| Formula | Space group | System | Theory | Remark | Result |
|---|---|---|---|---|---|
| damiaoite (PtIn2) | - | As-for-Pt substitution, 1 out of 8 | DFT (r2SCAN) | - | substitution energy 1.07 eV |
| magnesium mercury zinc sulfide MgHgZn2S4 | R3m | - | r2SCAN+SOC | doubtful: it includes the strain energy of another functional's geometry | formation enthalpy -0.95 eV/atom |
| ZrPtSe2Te2 | P3m1 | neutral missing Se atom (site 3 of 4), cell size N_atoms = 36 | optB88-vdW | - | DOS within ~0.4 eV of E_F 0.411 states/eV per atom |
| Sc-Pt-Au compound Sc5PtAu4 | P4/mmm | - | MGGAC | - | DOS within ~0.2 eV of E_F 0.629 states/eV per atom |